First-principles data

r2SCAN predicts that Sc2ZrGaC [P4/mmm] has a shear modulus of 96.3 GPa, an elastic modulus of 228 GPa, a Poisson's ratio ν of 0.18, a density ρ of 4.89 g/cm³, a bulk modulus B of 119 GPa and an AU of 0.15.

r2SCAN predicts that monoclinic CaNiCu11 [C2/m, #12] has a minimum Cu–Cu interatomic distance of 2.39 Å, a first-neighbor distance r(Ni–Cu) of 2.39 Å and a first-neighbor distance r(Ca–Cu) of 2.97 Å.

r2SCAN+U predicts that NaAgPuBr6 [P-31c] has a mean atoms-in-molecules (AIM) charge on Na of 0.87 e, a mean atoms-in-molecules (AIM) charge on Ag of 0.60 e, a mean atoms-in-molecules (AIM) charge on Pu of 2.09 e and a mean atoms-in-molecules (AIM) charge on Br of -0.59 e.

r2SCAN gives tetragonal V4MnRu3 [P4/mmm, #123] a mean Bader atomic volume of vanadium of 9.8 Å^3, a mean Bader atomic volume of manganese of 14.1 Å^3 and a mean Bader atomic volume of ruthenium of 17.8 Å^3.